{"formula": "Ba2TiSnO6", "sg": "Fm-3m", "case": "O vacancy, in the growth that favours it most", "xc": "r²SCAN with HSE06 band edges", "remark": "further charges may be stable", "formation energy with Fermi level in mid gap [eV]": 0.62}
{"formula": "Cd5OS4", "sg": "#119", "case": "Li incorporated on the Cd sublattice, 4e (0, 0, 0.22), under optimal growth conditions for forming this defect", "xc": "r²SCAN with HSE06 band edges", "remark": "further charges may be stable", "formation energy with Fermi level in mid gap [eV]": 1.55}
{"formula": "Sr2Ge3O8", "sg": "#12", "case": "native Sr interstitial, in the growth environment that most promotes this defect", "xc": "r²SCAN with HSE06 band edges", "remark": "further charges may be stable", "formation energy with Fermi level in mid gap [eV]": 3.56}
{"formula": "PbUO2(SeO3)2", "sg": "#26", "case": "native Pb interstitial, in the growth environment that most promotes this defect", "xc": "r²SCAN with HSE06 band edges", "remark": "further charges may be stable", "formation energy with Fermi level in mid gap [eV]": 1.01}
{"formula": "T-yttrium tantalate", "case": "H interstitial, in the growth environment that most promotes this defect", "xc": "r²SCAN with HSE06 band edges", "formation energy with Fermi level in mid gap [eV]": 1.28}
{"formula": "ordered CdTe0.5Se0.5", "sg": "#115", "case": "Li incorporated on the Cd sublattice, in the growth environment that most promotes this defect", "xc": "r²SCAN+rVV10 with HSE06 band edges", "formation energy with Fermi level in mid gap [eV]": 0.46}
{"formula": "Li2MgBr4", "sg": "#65", "case": "Na incorporated on the Mg sublattice, in the growth environment that most promotes this defect", "xc": "r²SCAN with HSE06 band edges", "remark": "further charges may be stable", "formation energy with Fermi level in mid gap [eV]": 0.16}
{"formula": "In2SnO5", "sg": "#63", "case": "Fe incorporated on the Sn sublattice, in the growth environment that most promotes this defect", "xc": "r²SCAN with HSE06 band edges", "remark": "further charges may be stable", "formation energy with Fermi level in mid gap [eV]": 1.06}
{"formula": "BaAl2Te4", "sg": "#125", "case": "Si incorporated on the Al sublattice, Wyckoff position 2c at (0.75, 0.25, 0), growth conditions giving the defect its lowest formation energy", "xc": "r²SCAN+rVV10 with HSE06 band edges", "formation energy with Fermi level in mid gap [eV]": 0.32}
{"formula": "RhTe6I3", "sg": "R-3c", "case": "O on I's site, in equilibrium with the phases into which the crystal would decompose", "xc": "r²SCAN+rVV10 with HSE06 band edges", "remark": "further charges may be stable", "formation energy with Fermi level in mid gap [eV]": 1.24}
{"formula": "Na2CeSb2S6", "sg": "#12", "case": "N incorporated on the S sublattice, 8j position, fractional coordinates 0.24, 0.17, 0.73, at the defect's most favourable allowed chemical potentials", "xc": "r²SCAN+rVV10 with HSE06 band edges", "remark": "further charges may be stable", "formation energy with Fermi level in mid gap [eV]": 2.76}
{"formula": "Cd3Se2S", "sg": "#9", "case": "In incorporated on the Cd sublattice, 4a position (0.0, 0.24, 0.51), optimal growth conditions for forming this defect", "xc": "r²SCAN+rVV10 with HSE06 band edges", "formation energy with Fermi level in mid gap [eV]": -0.51}